First-principles data

Compound & Symmetry & Case & Theory & Result \\
\hline
titanium disilicide & Fddd & randomly distributed Ge_Si substitutional defects, 11.9 defects per 100 lattice sites, i.e. 18% of the Si sublattice & DFT-PBEsol & typical distance from Ge to the nearest Ge 2.87 Å; typical distance from Ge to the nearest Ti 2.56 Å; typical distance from Ge to the nearest Si 2.56 Å; typical distance from Ti to the nearest Ti 3.18 Å; typical distance from Ti to the nearest Si 2.54 Å; typical distance from Si to the nearest Si 2.51 Å \\
CoSi & P213 & randomly placed Ge atoms on Si sites, 6.2 per 100 lattice sites, or 12% of the Si sites & DFT-PBEsol & typical distance from Ge to the nearest Ge 3.30 Å; typical distance from Ge to the nearest Si 2.73 Å; typical distance from Ge to the nearest Co 2.34 Å; typical distance from Si to the nearest Si 2.71 Å; typical distance from Si to the nearest Co 2.30 Å; typical distance from Co to the nearest Co 2.68 Å \\